Formula & Case & Theory & Remark & Fermi level above the amorphous HfO$_{2}$ VBM at which charge states 0 and -2 have equal formation energy [eV] \\
\hline
O vacancy with 2 N in place of 2 O beside it near the interface of amorphous HfO$_{2}$ on amorphous SiO$_{2}$ & 0.3 Å into the amorphous HfO2 from interface 1 & TASK & one site in one model; includes a wider rearrangement of the stack; the same calculation in HSE06 missed its lab check & 4.06 \\